Calculated properties

Formula  Symmetry  Case  Functional  Remark  ΔE_sub [eV]
hexagonal pentatitanium trisilicide  -  W_Ti (8-fold site), 1 of 20 replaced  HSE06  doubtful: it includes the strain energy of another functional's geometry  0.60
Ti10Ge3Si3  Amm2  As substituting for Si (site 2 of 2), 1 in 6  PET-OMAD-S (machine-learned potential)  -  -0.46
AlB2-type niobium diboride  -  Au_Nb, 1 of 8 replaced  optPBE-vdW  -  5.35
Ca-Pt-Pd-Ga compound CaPtPdGa2  I-4m2  Al_Ga, 1 of 10 replaced  PET-MAD-S 1.6 (machine-learned potential)  -  -0.14